DFT results

Q: What does SG4 give for BaSr5Si2O10 (Fmm2) (remark: doubtful: it includes the strain energy of another functional's geometry)?
A: The energy of mixing from Ba3SiO5 and Sr3SiO5 in the I4/mcm structure is 18.69 meV/atom.